- MoS2, two-dimensional (2D) nanosheet, +1.5% uniaxial strain in its plane, at right angles to a shortest lattice vector, other dimensions held: REBO (force field) lowest optical phonon at the zone centre (negative if imaginary) 281.7 cm⁻¹